formula  symmetry  case  functional  remark  result
wurtzite AlN containing 33.3 at.% indium relative to total cations  -  σ = 0, monodomain, single SQS configuration, Al32In16N48  DFT (LDA)  not checked against measurements  elastic stiffness constant C11 323 GPa; elastic stiffness constant C12 132 GPa; elastic stiffness constant C13 107 GPa; elastic stiffness constant C33 332 GPa; elastic stiffness constant C44 85 GPa
gas-phase addition of SiH2Cl2 to WOF4 to form W(SiH2ClO)ClF4  -  -  ωB97X-D3(BJ)  -  Hirshfeld (stockholder) charge of tungsten in the product 0.90 e; Hirshfeld (stockholder) charge of silicon in the product 0.43 e
the reaction CH3N* → CH3* + N* on Si-terminated hexagonal MoSi2(10-11)  -  -  harmonic transition-state theory on optB88-vdW//rev-vdW-DF2  the same calculation in rev-vdW-DF2 missed its lab check on barriers  200 °C forward rate constant, log10(k/s⁻¹) -8.1; 300 °C forward rate constant, log10(k/s⁻¹) -4.3; 400 °C forward rate constant, log10(k/s⁻¹) -1.6; log10 of the reverse rate constant in s⁻¹ at 300 °C, per site at unit coverages -4.4
InGaZnO4 (amorphous, low density, 5.53 g/cm³)  -  O atom (bonded to 1 In and 2 Ga; 3.07 Å from the defect) (the lower in coupling of 2 such) at an O vacancy (charge 0; the missing O was bonded to 1 Ga and 2 Zn; nearest metals Ga at 1.4 Å, Zn at 1.8 Å, Ga at 2.9 Å, Zn at 3.1 Å and Ga at 3.8 Å)  HSE06 on r²SCAN geometries  such values missed their lab check; a learned potential made the glass  ¹⁷O quadrupolar coupling constant C_Q 5.21 MHz
HBr-treated bixbyite In2O3(111) (bare before treatment, 5.1 HBr/nm² adsorbed)  -  1.78 nm² supercell  r²SCAN+rVV10  a rebuilt layer, which a real surface needn't reach  q_In from Bader analysis before modification, averaged over surface In that will bond to 1 added Br 1.90 e; average Bader charge on surface In atoms with 1 added Br, after surface modification 1.91 e; avg. In-O back bond length, surface before modification, intact bonds, surface In with 1 added Br 2.153 angstrom; mean In–O back-bond length after modification, intact back bonds of surface In bonded to 1 added Br 2.183 angstrom
second transition state in the aqueous cleavage of the Si-O bond of Si(OH)2-O in the ring Si(OH)2O(Si(OH)2O)3 (a cluster model of SiO2) by HF2⁻  -  3 further explicit waters, etchant at 1 mol/L, associative path; at this point: H transfer  B3LYP-D4/C-PCM  -  internuclear distance of the scissile Si–O bond to the leaving group 1.653 angstrom; magnitude of the imaginary vibrational frequency 86 cm^-1
thermal ALD of PtSi on Si-terminated PtSi(011) (axes b < a < c) from Pt(CH3)2(CO)2, then Si2Cl6, then H2  -  doses: 10 Pa for 2 s then 100 Pa for 10 s then 100 Pa for 10 s, with 5 s purges  a mean-field microkinetic model on optB88-vdW//rev-vdW-DF2 (worse than guessing on published processes)  this model missed its lab check; growth from the precursor alone may be false; the model has no sink for the precursor's carbon, so any that stays limits growth; saturation is unsure, as dense layers rebuild the surface; no growth of PtSi, with solid C favoured; that may be false, as this functional puts deposition too far uphill; not yet steady  net growth per cycle (GPC) of Pt at 200 °C 0.013 atoms/nm²; net growth per cycle (GPC) of Si at 200 °C 0.00 atoms/nm²
the gas-phase reaction MoOF4 + SiF(OH)(OSiH3)2 → MoO(OSiF(OSiH3)2)F3 + HF  -  second reactant: a molecular model of a silanol beside a fluoride; surface modeled: silica  PW6B95-D3(BJ)//ωB97X-D3(BJ) (ωB97X-V for some structures)  not checked against measurements  ΔH‡ (298 K, singlet path, vs. separated reactants) 11.1 kJ mol⁻¹
gas-phase dissociative ionization e⁻ + IrCp(PF3) → Ir(PF3) + Cp⁺ + 2 e⁻  -  -  B2GP-PLYP-D3(BJ)//ωB97X-D3(BJ)  not checked against measurements; a ground state's spin is unsure  thermodynamic energy threshold E_thr at 0 K 11.50 eV
aqueous half-reaction [MoOF4(OH)]⁻ + e⁻ ⇌ [MoOF4(OH)]²⁻  -  -  PBE0-D3(BJ)/SMD//B3LYP-D4 with no outer waters and a literature proton hydration energy  the same calculation in ωB97M-V/SMD missed its lab check; the method's mean absolute error on like measurements is 0.38 V  standard redox potential (vs. SHE) 0.18 V
F on O's site in amorphous In-Ga oxide (In:Ga = 3:1)  -  at an O site originally bonded to Ga at 1.89 Å, Ga at 1.98 Å, In at 2.15 Å, In at 2.45 Å, Fermi level at the conduction band minimum, against ½F2 and ½O2  DFT-r2SCAN  a learned potential made the glass; not checked against measurements; one site in one model; in a larger cell the conduction band may take its electrons  formation energy in charge state -1 2.24 eV
rhombohedral LaAlO3  -  point defect Cu_Al, lowest-energy structure taken separately for each charge  DFT-HSE06  rough, as the host's stress is far from linear; the supercell may bias an open shell's anisotropy; not checked against measurements  Fermi level above E_V at which the stable charge state changes between -1 and -2, for a hydrostatic volume change of -1.5% 4.413 eV; Fermi level above E_V at which the stable charge state changes between -1 and -2, for a hydrostatic volume change of +1.5% 4.175 eV; ε(-1/-2) − E_VBM at +2% biaxial (001) strain 3.912 eV; defect level E(-1/-2) − E_v in the most stable orientation, uniaxially stressed along [100] to -1% strain 4.271 eV; defect level E(-1/-2) − E_v in the most stable orientation, uniaxially stressed along [100] to +1% strain 4.254 eV
(Ca, Si)-codoped w-AlN with Ca on 16.7% and Si on 16.7% of cation sites  -  (0001) film, 0% epitaxial strain, one Al32Ca8Si8N48 SQS supercell, single-domain state  r²SCAN+rVV10  this method missed its lab check  effective piezoelectric coefficient d33,f of a clamped film along the film normal 3.50 pm/V
H interstitial near the amorphous Al2O3/amorphous InGaZnO4 interface  -  site in a-Al2O3 at 5.2 Å from interface no. 2, bound to 1 O in the +1 state and to 1 Al in the -1 state  TASK  one site in one model; the same calculation in HSE06 missed its lab check  effective U for charge state 0 -3.78 eV
loss of one Br atom from adsorbed AlBrI3 to the Al/Sc-terminated Al3Sc(111) surface, leaving AlI3* and Br*  -  -  harmonic transition-state theory on RPBE//rev-vdW-DF2  a lower path, on which other bonds change too, may exist  200 °C forward rate constant, log10(k/s⁻¹) 4.0; 300 °C forward rate constant, log10(k/s⁻¹) 5.6; 400 °C forward rate constant, log10(k/s⁻¹) 6.7; log10 of the reverse rate constant in s⁻¹ at 300 °C, per site at unit coverages -0.9
isolated neutral N–Ti diatomic system  -  lowest state found, impact parameter b = 0, vs. E_cm  scalar-relativistic CCSD(T)  not checked against measurements  minimum internuclear distance at a collision energy of 1000 eV 0.3447 angstrom; minimum internuclear distance at a collision energy of 3000 eV 0.2118 angstrom
(Sr, Hf)-codoped w-GaN with Sr on 25% and Hf on 25% of cation sites  -  cell and ions relaxed to zero stress, single Ga24Sr12Hf12N48 SQS cell  DFT-PBEsol  not checked against measurements  longitudinal acoustic velocity along c (open circuit) 5.06 km/s
V_O defect in amorphous In-Ga-Zn oxide, In/Ga/Zn = 1/4/1  -  174-atom supercell, sample 8  r²SCAN + transition-state theory  a learned potential made the glass; not checked against measurements  log10 of the defect diffusion coefficient in cm²/s for charge state +2 at 100 °C -16.1; log10 of the defect diffusion coefficient in cm²/s for charge state +2 at 200 °C -13.1; log10 of the defect diffusion coefficient in cm²/s for charge state +2 at 300 °C -11.1; log10 of the defect diffusion coefficient in cm²/s for charge state +2 at 400 °C -9.7
In-Ga-Zn oxide (amorphous, 2:2:1 metal atomic ratio)  -  O atom (bonded to 1 In and 2 Ga at 1.80 to 2.17 Å) (the lower in coupling of 2 such), defect-free, melt-quenched sample 3  r²SCAN with semicore states  such values missed their lab check; a learned potential made the glass; the sign means little, as η is near 1  ¹⁷O quadrupolar coupling constant C_Q -4.29 MHz
a-SiO2 with a surface OH coverage of 4.1 per nm²  -  reaction O-H* + MoCp2H2 → O-MoH(C5H5)2* + H2 (MoCp2H2 = bis(cyclopentadienyl)dihydridomolybdenum) at a full inhibitor layer of (dimethylamino)trimethylsilane (bound by SiMe3(NMe2) + H* → SiC3H9* + C2H7N; 2.8 per nm²), lateral cell area 1.45 nm², under 10 Pa of gas  transition-state theory on rev-vdW-DF2//r²SCAN+rVV10  not checked against measurements; from a constrained structure, not a true saddle; one patch of a glass that a learned potential made; the slab has a lower form; with estimated vibrations  log10(k/s⁻¹) from the adsorbed state at 250 °C -22.3
single Ir atom on freestanding 1T-PtS2 monolayer with one S vacancy in the top S layer  -  -  r²SCAN+rVV10  not checked against measurements; from below, a trap on the path costs more to leave  ΔE‡ for downward passage through the sheet, relative to the landing site on the upper face 2.34 eV; ΔE‡ for upward passage through the sheet, relative to the landing site on the lower face 0.69 eV
beta-Si3N4  P63/m, hexagonal  nearest-neighbor O_i–O_i pair, lowest-energy structure taken separately for each charge  DD-r²SCAN  not checked against measurements  lowest principal value of the force dipole tensor at defect charge q = 0 (positive when it dilates the crystal) 12.6 eV; middle principal value of the elastic dipole tensor P_ij at q = 0 (positive = expands the crystal) 22.1 eV; highest principal component of the elastic dipole tensor, P_max (charge state 0, positive for expansion of the host) 28.6 eV
gas-phase dissociative ionization e⁻ + AsH2(tBu) → AsH2⁺ + tBu + 2 e⁻  -  -  B2GP-PLYP-D3(BJ)//ωB97X-D3(BJ)  not checked against measurements  thermodynamic energy threshold E_thr at 0 K 11.73 eV
In-Ga-Zn oxide (amorphous, 4:2:3 metal atomic ratio)  -  O atom (neighbours Ga at 1.94 Å (which has 5 O), Zn at 1.96 Å (4 O), In at 2.21 Å (6 O), In at 2.25 Å (5 O); 2.45 Å from the defect) at an O vacancy (charge 0; the missing O was bonded to 3 In and 1 Zn; nearest metals In at 1.9 Å, In at 2.2 Å, Zn at 2.3 Å, In at 2.3 Å and Zn at 3.2 Å)  DFT-r2SCAN  such values missed their lab check; a learned potential made the glass; it may ionize in a larger cell; the sign means little, as η is near 1  ¹⁷O quadrupolar coupling constant C_Q 2.60 MHz; η (EFG) 0.91
the bcc Mo(110) / 12.5 C atoms per nm² / bcc Mo(110) junction  -  listed from the bottom up, close-packed rows parallel  RPBE  the same calculation in r2SCAN missed its lab check; an idealized interface; the parted faces rebuild; a lower structure may exist  W_sep at the weakest cut 4.23 J/m²
Pd at the Cu/β-Si3N4 coincidence phase boundary, (111) plane of Cu against (0001) plane of β-Si3N4  -  preferred site, area per solute 0.50 nm², surface cell ratio 9:1, relative rotation 0°, residual Si3N4 strain -0.3% / -0.3%  DFT-r2SCAN  an idealized interface, with no sites tried inside the Si3N4  distance between the palladium solute and its closest copper neighbor 2.47 angstrom; net Bader charge of the Pd solute -0.40 e; atomic volume of the Pd solute (Voronoi) 13.0 Å3
wurtzite AlN containing 4.17 at.% gadolinium relative to total cations  -  cell and ions relaxed to zero stress, single Al46Gd2N48 SQS cell  r²SCAN+rVV10  -  average AIM (Bader) charge of Al 2.50 e; average AIM (Bader) charge of Gd 1.86 e; average AIM (Bader) charge of N -2.47 e
isolated neutral V–Rh diatomic system  -  lowest state found, impact parameter b = 0, vs. E_cm  scalar-relativistic MP2  not checked against measurements; less sure, as one determinant describes the pair poorly  minimum internuclear distance at a collision energy of 1000 eV 0.595 angstrom
the aqueous cleavage of the Sn-O bond of Sn(OH)3-OGa(OH)2(H2O) (a cluster model of an oxide of In, Ga, Zn or Sn, such as IGZO or ITO) by water  -  3 further explicit waters, in pure water, hydrolysis  PBE0-D3(BJ)/SMD//B3LYP-D4  this method missed its lab check; the metal has fewer neighbors than in many solids, so may react far more easily than its film; the metal may hold too few waters; ωB97M-V's barriers on metals are below measured ones; forms with a further bridge, which can be much lower, were left out  Gibbs free energy of activation ΔG‡ at 25 °C for the greatest climb from the reactants or any previously reached minimum 37.4 kJ mol⁻¹; log10 of the reaction rate per bond in 1/s from the Eyring equation for pure water at 25 °C 6.2
In-Ga-Zn oxide (amorphous, 2:3:1 metal atomic ratio)  -  O atom (neighbours Ga at 2.01 Å (which has 5 O), Ga at 2.02 Å (5 O), In at 2.10 Å (4 O), In at 2.25 Å (5 O); 3.41 Å from the defect) at an O vacancy (charge +1; the missing O was bonded to 1 In, 1 Ga and 1 Zn; nearest metals Ga at 1.7 Å, Zn at 2.0 Å, In at 2.1 Å, In at 3.2 Å and Zn at 3.5 Å)  HSE06 on r²SCAN geometries  a learned potential made the glass; this form is never the stable one in HSE06  site-projected s spin magnetisation (PAW sphere) 0.006 electrons; α minus β p-electron population in the atom's PAW sphere 0.048 electrons
(Be, Sn)-codoped w-GaN with Be on 25% and Sn on 25% of cation sites  -  σ = 0, monodomain, single SQS configuration, Ga24Be12Sn12N48  r²SCAN+rVV10  not checked against measurements  elastic stiffness constant C11 310 GPa; elastic stiffness constant C12 111 GPa; elastic stiffness constant C13 100 GPa; elastic stiffness constant C33 334 GPa; elastic stiffness constant C44 89 GPa
reaction C6H6* → cyclo[CCHCHCHCHCH]* + H* on Si-terminated TiSi(210) (axes b < c < a)  -  -  rev-vdW-DF2  -  d_TS(C-H), breaking bond 1.72 angstrom; magnitude of the TS imaginary frequency with the slab atoms held fixed 846 cm^-1; q_ads(TS), net Bader charge -0.70 e; ZPE correction to the forward barrier -0.20 eV